First-principles data

Within PET-OMat-S (machine-learned potential), PtRuP [F-43m] is found to have a G_Hill of 88.40 GPa, an E_VRH of 234.9 GPa, an elastic modulus C11 of 491.6 GPa, an elastic modulus C12 of 96.59 GPa, an elastic modulus C44 of 48.08 GPa and a ν (Hill average) of 0.329. Within GGA-PBEsol, BaSrAgSb [F-43m] is found to have a G_Hill of 21.30 GPa, an E_VRH of 53.24 GPa, an elastic modulus C11 of 66.19 GPa, an elastic modulus C12 of 20.07 GPa, an elastic modulus C44 of 20.20 GPa and a median photon energy of the optical transitions of 0.830 eV. Within SevenNet-l3i5 (machine-learned potential), AgSbF6 [Fm-3m] is found to have a G_Hill of 4.54 GPa, an E_VRH of 12.55 GPa, an elastic modulus C11 of 30.47 GPa, an elastic modulus C12 of 11.61 GPa, an elastic modulus C44 of 2.65 GPa and a ν (Hill average) of 0.383. Within GGA-PBEsol, Cs2Se5 [C2/m] is found to have a G_Hill of 8.25 GPa, an E_VRH of 21.04 GPa, a ν (Hill average) of 0.275, a longitudinal acoustic velocity (polycrystalline average) of 2.352 km s⁻¹ and a S-wave velocity of the polycrystalline material of 1.310 km s⁻¹. MnGa2Al6 [P-62m] was studied in GGA-PBEsol, where its G_Hill equals 45.38 GPa, its E_VRH equals 116.9 GPa, its elastic modulus C11 equals 182.8 GPa, its elastic modulus C12 equals 67.02 GPa, its elastic modulus C13 equals 51.26 GPa and its elastic modulus C33 equals 135.3 GPa. In2B2Al3P7 [R3m] was studied in PET-OMat-S+D3(BJ) (machine-learned potential), where its G_Hill equals 43.05 GPa, its E_VRH equals 111.6 GPa, its elastic modulus C11 equals 139.0 GPa, its elastic modulus C12 equals 60.12 GPa, its elastic modulus C13 equals 56.08 GPa and its elastic modulus C33 equals 209.3 GPa. Al2PtEu [R-3m] was studied in MACE-MPA-0 (machine-learned potential), where its G_Hill equals 32.84 GPa, its E_VRH equals 85.59 GPa, its E − E(Cmcm) equals 108.9 meV per atom, its ν (Hill average) equals 0.303, its longitudinal acoustic velocity (polycrystalline average) equals 3.920 km s⁻¹ and its S-wave velocity of the polycrystalline material equals 2.084 km s⁻¹. Within EAM (force field), Ti4CuAgPtNi [Pmm2] (remark: doubtful: it relaxed to a cell whose proportions differ from the given one's by over 8%) is found to have a G_Hill of 36.41 GPa, an E_VRH of 99.46 GPa, a ν (Hill average) of 0.366, a longitudinal acoustic velocity (polycrystalline average) of 4.593 km s⁻¹, a S-wave velocity of the polycrystalline material of 2.111 km s⁻¹ and a Debye temperature from elastic constants of 283.0 K. Within SevenNet-0 (machine-learned potential), SnDy4SiS2 [I-4m2] is found to have a G_Hill of 23.46 GPa, an E_VRH of 63.86 GPa, an elastic modulus C11 of 182.3 GPa, an elastic modulus C12 of 24.27 GPa, an elastic modulus C13 of 26.87 GPa and an elastic modulus C33 of 169.1 GPa. HfBi2CaO6 [R3] was studied in GGA-PBEsol, where its G_Hill equals 34.63 GPa, its E_VRH equals 92.97 GPa, its elastic modulus C11 equals 176.1 GPa, its elastic modulus C12 equals 119.0 GPa and its elastic modulus C13 equals 58.04 GPa. Co7Cr [P4/mmm] was studied in MEAM (force field), where its G_Hill equals 77.89 GPa, its E_VRH equals 206.6 GPa, its elastic modulus C11 equals 318.7 GPa, its elastic modulus C12 equals 128.5 GPa, its elastic modulus C13 equals 153.4 GPa and its elastic modulus C33 equals 275.9 GPa. Within SevenNet-0 (machine-learned potential), CoNi3Ge2Si2 [Amm2] is found to have a G_Hill of 29.61 GPa, an E_VRH of 84.42 GPa, a ν (Hill average) of 0.426, a longitudinal acoustic velocity (polycrystalline average) of 5.596 km s⁻¹, a S-wave velocity of the polycrystalline material of 2.013 km s⁻¹ and a Debye temperature from elastic constants of 294.1 K. In3PtRh2Y3 [P-62m] was studied in PET-OMat-S (machine-learned potential), where its G_Hill equals 27.28 GPa, its E_VRH equals 74.50 GPa, its elastic modulus C11 equals 130.0 GPa, its elastic modulus C12 equals 85.38 GPa, its elastic modulus C13 equals 78.76 GPa and its elastic modulus C33 equals 99.46 GPa. Within MACE-MPA-0 (machine-learned potential), Ni4AlPt3 [Pmm2] is found to have a G_Hill of 69.13 GPa, an E_VRH of 186.9 GPa, a ν (Hill average) of 0.352, a longitudinal acoustic velocity (polycrystalline average) of 4.764 km s⁻¹, a S-wave velocity of the polycrystalline material of 2.275 km s⁻¹ and a Debye temperature from elastic constants of 322.6 K. Cr5Co [Cmmm] was studied in MEAM (force field), where its G_Hill equals 78.18 GPa, its E_VRH equals 206.0 GPa, its ν (Hill average) equals 0.318, its longitudinal acoustic velocity (polycrystalline average) equals 6.211 km s⁻¹, its S-wave velocity of the polycrystalline material equals 3.210 km s⁻¹ and its Debye temperature from elastic constants equals 472.2 K. Within MACE-MPA-0 (machine-learned potential), body-centered cubic K is found to have a G_Hill of 1.03 GPa, an E_VRH of 2.87 GPa, an elastic modulus C11 of 5.01 GPa, an elastic modulus C12 of 3.94 GPa, an elastic modulus C44 of 1.61 GPa and a ν (Hill average) of 0.389. As measured, K (Im-3m) has a shear modulus of 1.3 GPa (bcc), a Young's modulus of 3.4 GPa, a C11 of 3.7 GPa (cubic, single crystal, 295 K), a C12 of 3.3 GPa (single crystal), a C44 of 1.88 GPa (bcc, single crystal, 295 K, adiabatic) and a Poisson's ratio of 0.35 (bcc). Zn2PbO3 [Immm] (in the BaZn2O3 lattice) was studied in DFT-LDA, where its G_Hill equals 49.44 GPa, its E_VRH equals 130.9 GPa, its ν (Hill average) equals 0.324, its longitudinal acoustic velocity (polycrystalline average) equals 4.754 km s⁻¹ and its S-wave velocity of the polycrystalline material equals 2.424 km s⁻¹. ZnCoTi6 [I4/mmm] was studied in PET-OMat-S (machine-learned potential), where its G_Hill equals 47.89 GPa, its E_VRH equals 126.3 GPa, its elastic modulus C11 equals 163.7 GPa, its elastic modulus C12 equals 93.68 GPa, its elastic modulus C13 equals 97.71 GPa and its elastic modulus C33 equals 141.5 GPa. Within MACE-MPA-0 (machine-learned potential), CaMg2CrSe4 [Fmmm] (remark: not the ground state) is found to have a G_Hill of 36.18 GPa, an E_VRH of 90.43 GPa, a highest zone-center phonon frequency of the computed cell of 271.2 cm^-1, a ν (Hill average) of 0.250, a longitudinal acoustic velocity (polycrystalline average) of 5.001 km s⁻¹ and a S-wave velocity of the polycrystalline material of 2.888 km s⁻¹. W2MnPd9 [P4/mmm] was studied in PET-OMat-S (machine-learned potential), where its G_Hill equals 80.01 GPa, its E_VRH equals 209.6 GPa, its elastic modulus C11 equals 268.3 GPa, its elastic modulus C12 equals 144.8 GPa, its elastic modulus C13 equals 144.2 GPa and its elastic modulus C33 equals 253.3 GPa. Ni8VNb [Pmmm] was studied in SevenNet-l3i5 (machine-learned potential), where its G_Hill equals 56.80 GPa, its E_VRH equals 155.7 GPa, its ν (Hill average) equals 0.370, its longitudinal acoustic velocity (polycrystalline average) equals 5.633 km s⁻¹, its S-wave velocity of the polycrystalline material equals 2.557 km s⁻¹ and its Debye temperature from elastic constants equals 377.8 K. Within GGA-PBEsol, AlAgS2 [P3m1] is found to have a G_Hill of 35.66 GPa, an E_VRH of 94.24 GPa, an elastic modulus C11 of 134.9 GPa, an elastic modulus C12 of 52.45 GPa and an elastic modulus C13 of 58.45 GPa. V3Pb [Cmcm] was studied in PET-OMAD-S (machine-learned potential), where its G_Hill equals 62.33 GPa, its E_VRH equals 160.2 GPa, its ν (Hill average) equals 0.285, its longitudinal acoustic velocity (polycrystalline average) equals 4.652 km s⁻¹, its S-wave velocity of the polycrystalline material equals 2.551 km s⁻¹ and its Debye temperature from elastic constants equals 338.8 K. Within MACE-MPA-0 (machine-learned potential), W6Mo [C2/m] is found to have a G_Hill of 146.9 GPa, an E_VRH of 387.9 GPa, a ν (Hill average) of 0.320, a longitudinal acoustic velocity (polycrystalline average) of 5.581 km s⁻¹, a S-wave velocity of the polycrystalline material of 2.872 km s⁻¹ and a Debye temperature from elastic constants of 380.2 K. GaAlIn2S4 [P1] was studied in PET-OMAD-S (machine-learned potential), where its G_Hill equals 13.52 GPa, its E_VRH equals 34.12 GPa, its highest zone-center phonon frequency of the computed cell equals 473.6 cm^-1, its ΔE relative to the C2 ordered structure (100% unlike pairs) equals -0.502 meV per atom, its ν (Hill average) equals 0.262 and its longitudinal acoustic velocity (polycrystalline average) equals 3.208 km s⁻¹. Within PET-OMAD-S (machine-learned potential), Hf6GeSi [Pm-3] is found to have a G_Hill of 52.42 GPa, an E_VRH of 136.4 GPa, an elastic modulus C11 of 224.6 GPa, an elastic modulus C12 of 59.24 GPa, an elastic modulus C44 of 38.31 GPa and a ν (Hill average) of 0.301. Within PET-OMat-S (machine-learned potential), CaZr2Pt3 [P4/mmm] is found to have a G_Hill of 33.05 GPa, an E_VRH of 89.94 GPa, an elastic modulus C11 of 145.8 GPa, an elastic modulus C12 of 94.84 GPa, an elastic modulus C13 of 78.07 GPa and an elastic modulus C33 of 176.5 GPa. GaIn6As7 [R3] (in the In6GaP7 lattice) was studied in r²SCAN, where its G_Hill equals 30.63 GPa, its E_VRH equals 82.83 GPa, its elastic modulus C11 equals 141.8 GPa, its elastic modulus C12 equals 72.65 GPa and its elastic modulus C13 equals 64.95 GPa. Within EAM (force field), γ-CuTi-type AgTi is found to have a G_Hill of 29.57 GPa, an E_VRH of 80.32 GPa, an elastic modulus C11 of 148.7 GPa, an elastic modulus C12 of 49.44 GPa, an elastic modulus C13 of 84.29 GPa and an elastic modulus C33 of 114.3 GPa. Within SevenNet-0 (machine-learned potential), Pd8Ge2Bi [C2/m] is found to have a G_Hill of 19.26 GPa, an E_VRH of 54.28 GPa, a ν (Hill average) of 0.409, a longitudinal acoustic velocity (polycrystalline average) of 3.385 km s⁻¹, a S-wave velocity of the polycrystalline material of 1.325 km s⁻¹ and a Debye temperature from elastic constants of 175.3 K. BeK4AsP [R3m] was studied in PET-OMat-S (machine-learned potential), where its G_Hill equals 8.07 GPa, its E_VRH equals 20.80 GPa, its elastic modulus C11 equals 29.92 GPa, its elastic modulus C12 equals 10.25 GPa, its elastic modulus C13 equals 6.59 GPa and its elastic modulus C33 equals 41.47 GPa. Co3Ti2Y [P4/mmm] was studied in MACE-MPA-0 (machine-learned potential), where its G_Hill equals 46.25 GPa, its E_VRH equals 123.5 GPa, its elastic modulus C11 equals 209.2 GPa, its elastic modulus C12 equals 91.71 GPa, its elastic modulus C13 equals 75.33 GPa and its elastic modulus C33 equals 224.4 GPa.